{"formula": "CuAu-ordered AlGaN2", "sg": "P-4m2, No. 115", "case": "neutral missing nitrogen atom, simulation box of 32 atoms", "xc": "DFT-PBEsol", "mean outward NN displacement Δr around the defect [Å]": -0.044, "max. displacement of host atoms [Å]": 0.101}
{"formula": "titanium oxide TiO2", "sg": "Pnma, No. 62", "case": "(010) face, 5.6 Å thick film", "expt.": "TiO2 (rutile, P42/mnm): mean surface energy = 2.2 J/m² (calorimetry)", "xc": "DFT-PBEsol", "surface formation energy [J/m^2]": 0.31}
{"formula": "indium chloride InCl", "sg": "Cmcm, No. 63", "expt.": "InCl (P213): formation enthalpy = -186.3 kJ/mol (298 K)", "xc": "DFT-r2SCAN", "E_form [eV/atom]": -0.96}
{"formula": "wurtzite MgTe", "case": "(11-20) face, 20.5 Å thick film", "xc": "DFT-PBEsol", "⟨d_NN⟩ [Å]": 2.764, "film thickness (nucleus to nucleus) [Å]": 18.63, "shortest interatomic contact [Å]": 2.713}
{"formula": "hafnium zirconium oxide HfZrO4", "sg": "Pmmn, No. 59", "case": "(100) face, 7.2 Å thick film", "xc": "HSE06@PBE", "calculated min. direct gap [eV]": 5.532}
{"formula": "AlGaIn2As3P", "sg": "Cm, No. 8", "case": "(010) face, 6.2 Å thick film", "xc": "DFT-PBEsol", "⟨d_NN⟩ [Å]": 2.452, "film thickness (nucleus to nucleus) [Å]": 4.715, "shortest interatomic contact [Å]": 2.320}
{"formula": "diamond-cubic Ge", "sg": "Fd-3m", "case": "(111) surface, 19.7 Å film, hydrogen-capped", "xc": "PBE+rVV10L", "IP [eV]": 4.37}
{"formula": "strontium calcium zinc phosphide SrCaZn4P4", "sg": "C2/m, No. 12", "case": "(010) face, 6.0 Å thick film", "xc": "r²SCAN+D3(BJ)-ATM", "conduction band minimum below the vacuum level [eV]": 3.12}
{"formula": "Si2N2O", "case": "thin film exposing the (110) face, roughly 9 Å in thickness, outermost N sites occupied by As", "xc": "DFT-PBE", "conduction band minimum below the vacuum level [eV]": 4.58}
{"formula": "SnSiGe2", "sg": "I-42d, No. 122", "xc": "DFT-PBE", "remark": "doubtful: the gap is so narrow that the bands may be crossed or inverted", "calculated E_g [eV]": 0.11}
{"formula": "rock-salt ScC", "case": "(001) face, 13.9 Å thick film", "xc": "DFT-PBEsol", "work function Φ [eV]": 4.38}
{"formula": "tungsten germanide WGe2", "sg": "I4/mmm, No. 139", "case": "neutral hydrogen at an interstitial site, simulation box of 48 atoms", "xc": "DFT-PBEsol", "average DOS within approximately ±0.4 eV of the Fermi level [states/eV per atom]": 0.264}
{"formula": "NbLaPb2S3O3", "sg": "Pmm2, No. 25", "xc": "MACE-MPA-0 (machine-learned potential)", "E_form [eV/atom]": -1.63}
{"formula": "Al4AsP2Sb", "sg": "Amm2, No. 38", "xc": "DFT-PBE", "mean bond length at the P site for 4-fold coordination [Å]": 2.427}
{"formula": "lead zinc sulfide PbZnS2", "sg": "R3m, No. 160", "xc": "DFT-r2SCAN", "direction-averaged hole mass m_h (harmonic mean) [mₑ]": 0.684}
{"formula": "CuAu-ordered Ga2AsP", "xc": "GFN1-xTB (tight binding)", "average volume per atom [Å³/atom]": 23.2}